When tetragonal FeO<sub>6</sub>TaTi (P4<sub>2</sub>nm) is calculated with a search for hops corrected in HSE06 (with a learned potential, which alone relaxed some or all structures), the energy barrier for interstitial hydrogen migration in three dimensions with the HSE06 hybrid functional is 1.033 eV. We ran a search for hops corrected in HSE06 (with a learned potential, which alone relaxed some or all structures) on ringwoodite (dimagnesium silicate) and found that its energy barrier for interstitial hydrogen migration in three dimensions with the HSE06 hybrid functional is 0.254 eV. When kotoite-type trimagnesium diborate is calculated with a search for hops corrected in HSE06 (with a learned potential, which alone relaxed some or all structures), the energy barrier for interstitial hydrogen migration in three dimensions with the HSE06 hybrid functional is 1.005 eV. When tetragonal O<sub>4</sub>SnV (I4<sub>1</sub>md) (ion: H, by: interstitial, directions: 3) is calculated with HSE06 (on a learned potential's structures, which DFT didn't relax again where its forces were small, with any size correction from that potential's own relaxations, and in HSE06's lattice), the energy barrier for interstitial hydrogen migration in three dimensions with the HSE06 hybrid functional is 1.047 eV. When cubic manganese(IV) oxide (Fd-3m) (ion: H, by: interstitial, directions: 3) is calculated with a search for hops corrected in HSE06 (with a learned potential, which alone relaxed some or all structures), the energy barrier for interstitial hydrogen migration in three dimensions with the HSE06 hybrid functional is 1.79 eV. We ran HSE06 (on a learned potential's structures, which DFT didn't relax again where its forces were small, with any size correction from that potential's own relaxations, and in HSE06's lattice) on scheelite lutetium(III) phosphate and found that its energy barrier for interstitial hydrogen migration in three dimensions with the HSE06 hybrid functional is 0.519 eV. When Al4B6O15 (R3) is calculated with a search for hops corrected in HSE06 (with a learned potential, which alone relaxed some or all structures), the energy barrier for interstitial hydrogen migration in three dimensions with the HSE06 hybrid functional is 1.132 eV. We ran HSE06 (on a learned potential's structures, which DFT didn't relax again where its forces were small, with any size correction from that potential's own relaxations, and in HSE06's lattice) on orthorhombic Dy<sub>3</sub>GaO<sub>6</sub> (Cmc2<sub>1</sub>) and found that its energy barrier for interstitial hydrogen migration in three dimensions with the HSE06 hybrid functional is 0.711 eV.